Calculated properties

crystal; system; functional; remark; ⁶⁷Zn C_Q [MHz]
a-InGaZnO₄ cooled at a rate of 3 × 10¹² K/s; "Zn atom (bonded to 4 O and 1 H; to 5 O without the defect; 1.92 Å from the defect) at interstitial H (charge -1; as H on metal; nearest metals In at 1.9 Å, Zn at 1.9 Å, Zn at 2.5 Å, In at 3.2 Å and In at 3.3 Å)"; HSE06 on r2SCAN geometries; "such values missed their lab check; a learned potential made the glass; usually not the lowest form at this charge; includes a lasting rearrangement of the glass; the sign means little, as η is near 1"; 17.2